* ordered Rb₀.₆Li₀.₄I (Immm): HSE06 volume 39.2 Å³/atom